DFT results

crystal; space group; case; method; remark; result
CuSnO2; P4mm; -; PBE+D3; -; "D(E) averaged from about 0.2 eV below to about 0.2 eV above EF 0.474 states/eV per atom; Fermi-surface average of vF 3.123 10⁵ m/s"
PdNi2; I4/mmm; (101) surface, 12.9 Å film; DFT (LDA); -; "D(E) averaged from about 0.2 eV below to about 0.2 eV above EF 1.894 states/eV per atom; spin polarization around the Fermi energy -78.80 %; maximum spin magnetic moment on a single atom 0.833 μ_B"
Si3C2Ge; I-4m2; -; PBE+D3(BJ); -; D(E) averaged from about 0.2 eV below to about 0.2 eV above EF 0.186 states/eV per atom
HgIn2; -; (100) surface slab, about 9 Å thick; DFT (LDA); doubtful; D(E) averaged from about 0.2 eV below to about 0.2 eV above EF 0.434 states/eV per atom
1T-TiSe2; -; isolated sheet, 1 layer; r²SCAN+D3(BJ); -; D(E) averaged from about 0.2 eV below to about 0.2 eV above EF 0.268 states/eV per atom
β-Sn; I41/amd; (110) surface, 6.3 Å film; DFT-PBE; -; D(E) averaged from about 0.2 eV below to about 0.2 eV above EF 1.032 states/eV per atom
NbWSe4; Pmmn; isolated sheet, 2 layers; DFT-PBE; -; D(E) averaged from about 0.2 eV below to about 0.2 eV above EF 0.545 states/eV per atom
Au(001); -; 4.1 Å film; LDA (VWN); -; D(E) averaged from about 0.2 eV below to about 0.2 eV above EF 0.373 states/eV per atom
CoPt; C2/m; (001) surface, 17.7 Å film; DFT-PBEsol; -; "D(E) averaged from about 0.2 eV below to about 0.2 eV above EF 1.161 states/eV per atom; spin polarization around the Fermi energy -66.56 %; maximum spin magnetic moment on a single atom 1.957 μ_B"
NbMo; Cmmm; -; WC; -; "D(E) averaged from about 0.2 eV below to about 0.2 eV above EF 0.627 states/eV per atom; Fermi-surface average of vF 7.506 10⁵ m/s"
Ag; -; (111) surface slab, about 12 Å thick; DFT-r2SCAN; -; D(E) averaged from about 0.2 eV below to about 0.2 eV above EF 0.268 states/eV per atom
NiCu5; C2/m; -; DFT-PBEsol; -; D(E) averaged from about 0.2 eV below to about 0.2 eV above EF 0.404 states/eV per atom